DFT results

Within optB86b-vdW, Ga2AlCu2Sc (Cccm, No. 66) (remark: doubtful: it includes the strain energy of another functional's geometry) is found to have a formation enthalpy of -0.31 eV per atom.

A 2D sheet of PtSn2Se6 (P-31m, No. 162) (1-layer slab) was studied in HSE06, where its IP equals 6.57 eV.

Mg4Hg2SSe5 (Cm, No. 8) was studied in HSE12, where its calculated E_gap equals 2.29 eV.

Within r2SCAN+D3(BJ), Zn2SiF8 (C2/m) is found to have a cell volume per atom of 10.7 Å³/atom.

GaBNP (Pmc2_1, No. 26) was studied in HSE06, where its calculated largest Eg near the Fermi energy equals 1.348 eV and its calculated energy gap between occupied and unoccupied states equals 1.348 eV.

Within PBEsol, a Si_{Al} center in Al2CaTe4 (Cccm, No. 66) (1/12 substitution) is found to have a substitutional energy of 1.68 eV.

Within r²SCAN, Ag2CuAu2Ni4 (C2/m, No. 12) is found to have a formation enthalpy of 0.16 eV per atom.

The (100) facet of SnNiRhLaAs (P4/nmm, No. 129) (slab thickness = 8.6 Å) was studied in vdW-DF-cx, where its near-Fermi-level density of states (DOS, window half-width ≈ 0.2 eV) equals 0.774 states/eV per atom.

A neutral V_{Se} center in Zn7S5Se2 (Imm2, No. 44) (28 atoms per supercell, pure elements as reference) was studied in HSE06, where its ΔEf equals 3.92 eV.

A neutral Si_{Ge} center (4-fold site) in Sn2Ge3SiN8 (Imm2, No. 44) (28 atoms per supercell, pure elements as reference) was studied in rVV10 (remark: doubtful: it includes the strain energy of another functional's geometry), where its ΔEf equals -2.12 eV.

The (11-20) facet of Li4NaNBr2 (R-3m, No. 166) (slab thickness = 3.8 Å) was studied in HSE06, where its electron affinity equals 1.81 eV.

A Zn_{Al} center in Al2TiSr3O9 (P-3m1, No. 164) (1/6 substitution) was studied in r2SCAN+D3(BJ)-ATM, where its near-Fermi-level density of states (DOS, window half-width ≈ 0.4 eV) equals 0.588 states/eV per atom.

Within r²SCAN, a Ti_{Nb} center (next to 9 Nb and 5 Ta) in Nb5Ta2 (C2/m, No. 12) (1/20 substitution) is found to have a substitutional energy of 0.10 eV.

Within PBEsol, a B_{P} center (site 1 of 2) in La4P3F (Cmmm, No. 65) (1/12 substitution) is found to have a near-Fermi-level density of states (DOS, window half-width ≈ 0.4 eV) of 0.429 states/eV per atom.

AlFeGe (P4/nmm, No. 129) was studied in PET-OMat-S (machine-learned potential), where its formation enthalpy equals -0.24 eV per atom.

The (101) facet of Zn5Ag4Pd (P4/mmm, No. 123) (slab thickness = 9.1 Å) was studied in HSE06, where its calculated E_gap equals 0.00 eV.